Simulation summary

| crystal | case | method | remark | equilibrium trap charge state with E_F at E_v of Si [e] | stable charge state at the Si CBM [e] |
|---|---|---|---|---|---|
| N_2O≡Si• dangling bond with added S, near the Si4O5N2/Si(001) interface | 1.9 Å into the a-Si4O5N2 from interface 1 | HISS | one site in one model; shallow levels aren't counted; a lower structure may be missing | 0.00 | -1 |
| near-interface N_Si in the Si2N2O/Si(001) system | Si side of interface 1, d = 3.9 Å | HISS | one site in one model; shallow levels aren't counted | 0.00 | -1 |
| interstitial hydrogen near the interface between HfSiO4 and Si(001) | Δz = 3.7 Å into Si from interface 1 (top (001) face, Si against HfSiO4), 2 Si bonded in the +1 state, 1 Si in the -1 state | TASK | one site in one model; shallow levels aren't counted; its depth differs with its charge | 1 | -1 |
| interstitial H near the interfaces of the Hf0.5Zr0.5O2/SiO2 stack on Si(001) | 1.7 Å into amorphous SiO2 from interface 2, the first SiO2/Hf0.5Zr0.5O2 interface, bonded to 1 O at charge +1 and to 2 Hf at charge -1 | HISS | one site in one model; shallow levels aren't counted; its depth differs with its charge | 1 | -1 |
| near-interfacial V_Si center in a Si3N4-on-Si(001) stack | Δz = 3.8 Å into Si from interface 1, site with coordination 4 (all Si) | HSE06 | one site in one model; shallow levels aren't counted; the defect moves or rebonds away from this site; includes a wider rearrangement of the stack; the carrier is trapped on other atoms nearby; its rebonding leaves an atom further out short of a bond | 2 | -2 |
| interstitial hydrogen near the interface between SiO2 and Si(111) | amorphous SiO2 layer, 2.0 Å away from interface 1, bonded to 1 oxygen when the charge is +1 and to 1 silicon when it is -1 | HSE06 | one site in one model; shallow levels aren't counted; its rebonding leaves an atom further out short of a bond; the defect moves or rebonds away from this site; its depth differs with its charge | 1 | -1 |